First-principles data

WC run on Pb3LaTa3O12 in R3m, #160 finished: harmonic average of the effective mass of holes over crystal directions = 0.852 m_e
DFT (PBE) run on SrCu2O2 in I4_1/amd, #141, +1.6% biaxial strain in the (001) plane, other dimensions held (remark: without LO-TO splitting) finished: maximum zone-center phonon frequency (no LO-TO splitting) = 564 cm-1